First-principles data

[r²SCAN] Ga2NAs (P3m1, No. 156): electronic density of states near the Fermi level (within about 0.4 eV) = 0.122 states/eV per atom
[r2SCAN+D3(BJ)] MoSTe (R3m, No. 160), nanosheet, 4 layers (remark: doubtful): work function Φ = 6.0 eV